Calculated properties

When HfNbCu (P4/nmm) is calculated with DFT (r2SCAN), the crystallographic density D_x is 10.86 g/cm^3, the ΔE vs. competing phases is 20 meV per atom, the cohesion energy is 5.68 eV atom⁻¹ and the total density of states (TDOS) at E_F is 0.77 per eV per atom.
We ran r2SCAN+rVV10 on orthorhombic Ti2NiB2 (#65) and found that its crystallographic density D_x is 5.62 g/cm^3, its ΔE vs. competing phases is 25 meV per atom, its cohesion energy is 6.28 eV atom⁻¹ and its total density of states (TDOS) at E_F is 0.54 per eV per atom.
When cubic RhCuGa2 (#225) is calculated with DFT (r2SCAN), the crystallographic density D_x is 9.45 g/cm^3, the ΔE vs. competing phases is 146 meV per atom, the cohesion energy is 4.07 eV atom⁻¹ and the total density of states (TDOS) at E_F is 0.37 per eV per atom.
We ran r2SCAN+rVV10 on orthorhombic Ac3InS6 (#36) and found that its crystallographic density D_x is 5.63 g/cm^3, its ΔE vs. competing phases is 16 meV per atom and its cohesion energy is 5.36 eV atom⁻¹.